Calculated properties

Calculations on ordered Ge0.5Si0.5O2 (C2) (at 6 GPa) with PBE0@PBE yield a calculated VBM–CBM gap of 7.11 eV.
With PBEsol, we obtain for ordered Hf0.25Zr0.25Ti0.5Si (Pm) a min. Hf–1NN distance of 2.618 Å and a longest Hf–neighbour distance in the first coordination sphere of 2.842 Å.
With PBEsol, we obtain for MgZn2Te3 (P6_3mc) (lattice fixed to that of CdZn2Te3) a me* of 0.10 mₑ.
With PBEsol, we obtain for ordered Ga0.5Al0.5N (P3m1) (lattice fixed to that of InAlN2) a mean nearest-neighbour distance of 2.018 Å and a mean Ga-site bond distance (CN = 4) of 2.052 Å.